Q: What does DFT-HSE06 give for Zn2Pb2SSe2Te (space group Amm2)?
A: The enthalpy of formation is -0.49 eV/atom.